Simulation summary

gas-phase ion-pair formation e⁻ + SnH3(iPr) → SnH2(iPr)⁺ + H⁻ + e⁻ | PBE0-D3(BJ)//ωB97X-D3(BJ) (remark: not checked against measurements) | thermochemical threshold at 0 K 9.41 eV
gas-phase dissociative ionization e⁻ + SbCl2(NMe2) → SbCl2 + NMe2⁺ + 2 e⁻ | B2GP-PLYP-D3(BJ)//ωB97X-D3(BJ) (remark: not checked against measurements; a ground state's spin is unsure; the ion is taken intact, though it has a lower isomer) | thermochemical threshold at 0 K 11.25 eV
gas-phase dissociative ionization e⁻ + SnMe3(CH2Ph) → SnMe3⁺ + CH2Ph + 2 e⁻ | B2GP-PLYP-D3(BJ)//ωB97X-D3(BJ) (remark: not checked against measurements; spin-contaminated) | thermochemical threshold at 0 K 8.99 eV
the gas-phase dissociative electron attachment e⁻ + As(O)H2 → AsH2 + O⁻ | CCSD(T)//ωB97X-D3(BJ) (remark: not checked against measurements) | thermochemical threshold at 0 K 1.89 eV
gas-phase dissociative ionization e⁻ + InH3(OMe2) → InH3 + Me2O⁺ + 2 e⁻ | CCSD(T)//ωB97X-D3(BJ) (remark: not checked against measurements) | thermochemical threshold at 0 K 10.54 eV
the gas-phase ion-pair formation e⁻ + BH3(PMe3) → BH2(PMe3)⁺ + H⁻ + e⁻ | PBE0-D3(BJ)//ωB97X-D3(BJ) (remark: not checked against measurements) | thermochemical threshold at 0 K 9.12 eV
formation of the OsOF3⁺/F⁻ ion pair in electron collisions with free OsOF4 molecules | PBE0-D3(BJ)//ωB97X-D3(BJ) (remark: not checked against measurements) | thermochemical threshold at 0 K 10.90 eV
gas-phase dissociative ionization e⁻ + GePhCl3 → GePhCl2 + Cl⁺ + 2 e⁻ | ωB97M-V//ωB97X-D3(BJ) (remark: not checked against measurements) | thermochemical threshold at 0 K 16.96 eV
the gas-phase ion-pair formation e⁻ + SiF3I → SiF3⁺ + I⁻ + e⁻ | ωB97M-V//ωB97X-D3(BJ) (remark: not checked against measurements) | thermochemical threshold at 0 K 9.46 eV
the gas-phase dissociative ionization e⁻ + Se(SiH3)2 → Se(SiH3) + SiH3⁺ + 2 e⁻ | ωB97M-V//ωB97X-D3(BJ) (remark: not checked against measurements) | thermochemical threshold at 0 K 11.23 eV
Co(CO)2⁻ + F dissociation channel of electron attachment to an isolated CoF(CO)2 molecule | CCSD(T)//ωB97X-D3(BJ) (remark: not checked against measurements; a ground state's spin is unsure) | thermochemical threshold at 0 K 3.87 eV
the gas-phase dissociative ionization e⁻ + GaMe2(nPr) → GaMe2 + nPr⁺ (rearranged) + 2 e⁻ | CCSD(T)//ωB97X-D3(BJ) (remark: not checked against measurements) | thermochemical threshold at 0 K 10.41 eV